crystal  space group  case  functional  remark  result
TiZnGa  P-6m2  (11-20) surface, 8.4 Å film  rev-vdW-DF2  -  average DOS within approximately ±0.2 eV of the Fermi level 0.721 states/eV per atom
NbHf3VC5  Imm2, #44  -  r²SCAN+SOC  -  average DOS within approximately ±0.2 eV of the Fermi level 0.292 states/eV per atom
Zr3CuAl3Si2  P-62m  (10-10) surface, 11.6 Å film  DFT (r2SCAN)  -  average DOS within approximately ±0.2 eV of the Fermi level 0.507 states/eV per atom
(110)-oriented BiPdCa surface  F-43m, #216  11.8 Å slab  optB88-vdW  -  average DOS within approximately ±0.2 eV of the Fermi level 0.692 states/eV per atom
(11-20)-oriented Cu2AgNi surface  R3m, #160  5.2 Å slab  DFT (r2SCAN)  -  average DOS within approximately ±0.2 eV of the Fermi level 0.547 states/eV per atom; spin polarization near E_F -33.92 %; maximum atom-resolved spin moment 0.739 Bohr magnetons
Li  -  (0001) film, about 15 Å thick, with Ag for the outermost Li  DFT-LDA  -  average DOS within approximately ±0.2 eV of the Fermi level 0.382 states/eV per atom
(001)-oriented HoB12 surface  Fm-3m, #225  3.7 Å slab  DFT (r2SCAN)  doubtful  average DOS within approximately ±0.2 eV of the Fermi level 0.618 states/eV per atom; spin polarization near E_F -50.08 %
BaCu2Si  P63/mmc  (10-10) surface, 10.7 Å film  DFT (r2SCAN)  -  average DOS within approximately ±0.2 eV of the Fermi level 0.334 states/eV per atom
(100)-oriented In2Ni2Ca surface  I4/mmm, #139  6.5 Å slab  v2-sregTM  -  average DOS within approximately ±0.2 eV of the Fermi level 0.605 states/eV per atom
YbAl3  Pm-3m  (311) surface, 7.6 Å film  DFT-LDA  -  average DOS within approximately ±0.2 eV of the Fermi level 0.461 states/eV per atom
Y3Pd3Ag2  P63/mcm  (10-11) surface, 8.8 Å film  DFT (PBEsol)  -  average DOS within approximately ±0.2 eV of the Fermi level 0.635 states/eV per atom
(100)-oriented Al2FeMn surface  I-4m2, #119  5.4 Å slab  HISS  -  average DOS within approximately ±0.2 eV of the Fermi level 0.201 states/eV per atom; spin polarization near E_F -7.15 %; maximum atom-resolved spin moment 4.146 Bohr magnetons
Ag4Au4Pt  I4/mmm, #139  -  r²SCAN+D3(BJ)-ATM  -  average DOS within approximately ±0.2 eV of the Fermi level 0.254 states/eV per atom
(100)-oriented Ga3ZnCa surface  I-4m2, #119  8.3 Å slab  r²SCAN+D4  -  average DOS within approximately ±0.2 eV of the Fermi level 0.357 states/eV per atom
Mo2P3As  Cm  (010) surface, 9.4 Å film  DFT-LDA  -  average DOS within approximately ±0.2 eV of the Fermi level 0.697 states/eV per atom
ScCoPtGa  F-43m  (110) surface, 6.5 Å film  DFT (PBEsol)  -  average DOS within approximately ±0.2 eV of the Fermi level 0.788 states/eV per atom; spin polarization near E_F -10.95 %
(001)-oriented TaSi surface  P2_13, #198  10.0 Å slab  hybrid DFT (HSE06)  -  average DOS within approximately ±0.2 eV of the Fermi level 0.263 states/eV per atom
D022 TaNi3  I4/mmm  (100) surface, 3.6 Å film  r²SCAN+rVV10  -  average DOS within approximately ±0.2 eV of the Fermi level 1.306 states/eV per atom
(010)-oriented SnAg5 surface  Cmmm, #65  6.0 Å slab  DFT (PBEsol)  -  average DOS within approximately ±0.2 eV of the Fermi level 0.361 states/eV per atom
(10-11)-oriented In4CuPt2 surface  R-3m, #166  3.7 Å slab  BEEF-vdW  -  average DOS within approximately ±0.2 eV of the Fermi level 0.557 states/eV per atom
(110)-oriented Ni2PdPt2Fe5 surface  Pmmm, #47  6.4 Å slab  HSE12s  doubtful: the cells may be in different spin or electronic states, so their differences needn't come from the stated change  average DOS within approximately ±0.2 eV of the Fermi level 0.331 states/eV per atom; spin polarization near E_F -9.85 %; maximum atom-resolved spin moment 3.635 Bohr magnetons
(11-20)-oriented HfScN surface  P3m1, #156  8.0 Å slab  vdW-DF-cx  -  average DOS within approximately ±0.2 eV of the Fermi level 0.847 states/eV per atom
(010)-oriented BiMoTi4 surface  C2/m, #12  3.4 Å slab  DFT-LDA  -  average DOS within approximately ±0.2 eV of the Fermi level 1.747 states/eV per atom
SrBa2Ge6  Immm, #71  -  DFT (r2SCAN)  -  average DOS within approximately ±0.2 eV of the Fermi level 0.284 states/eV per atom
(10-10)-oriented Sn2Ir2Zn surface  P-3m1, #164  11.3 Å slab  hybrid DFT (HSE06)  -  average DOS within approximately ±0.2 eV of the Fermi level 0.346 states/eV per atom
Bi4Y5Se  I4/m, #87  -  DFT-LDA  -  average DOS within approximately ±0.2 eV of the Fermi level 0.249 states/eV per atom
Co2Zr3Mg  P4/mmm, #123  -  DFT-LDA  -  average DOS within approximately ±0.2 eV of the Fermi level 1.162 states/eV per atom; maximum atom-resolved spin moment 0.000 Bohr magnetons
ZrPdAs2  -  thin (100)-oriented layer, thickness ≈ 8 Å, indices referred to the ordered cell  hybrid DFT (HSE06)  -  average DOS within approximately ±0.2 eV of the Fermi level 0.454 states/eV per atom
(001)-oriented Sn4Ni2Co surface  C2/m, #12  10.0 Å slab  hybrid DFT (HSE06)  -  average DOS within approximately ±0.2 eV of the Fermi level 0.332 states/eV per atom
(100)-oriented CoRuCaSi2 surface  I-4m2, #119  10.0 Å slab  DFT (PBEsol)  -  average DOS within approximately ±0.2 eV of the Fermi level 0.664 states/eV per atom
(10-10)-oriented InCuY surface  P-62m, #189  12.9 Å slab  HISS  -  average DOS within approximately ±0.2 eV of the Fermi level 0.556 states/eV per atom
CuRh2W  -  thin (100)-oriented layer, approximately 8 Å in thickness, {110}-oriented in the parent tetragonal frame, silver in place of the outermost copper  WC  -  average DOS within approximately ±0.2 eV of the Fermi level 1.015 states/eV per atom